First-principles data

Crystal & Symmetry & System & Method & Remark & Result & measured \\
\hline
MgGeN2 & R3m & - & LDA & - & min. optical phonon freq. at Γ (imag. as negative) 153.5 cm⁻¹ & - \\
HfZr & P-6m2 & under an applied pressure of 1.5 GPa & r²SCAN & - & calculated Eg 0.0 eV & - \\
WNbS4 & P-3m1 & - & r²SCAN & doubtful: it includes the strain energy of another functional's geometry & formation energy per atom -1.0 eV per atom & - \\
high-temperature clinoenstatite (MgSiO3) & - & +2% [001] uniaxial strain & PBEsol0 & - & calculated Eg 6.8 eV & unstrained MgSiO3 (enstatite, Pbca): band gap = 8.8 eV (300 K, normal-incidence specular reflectance) \\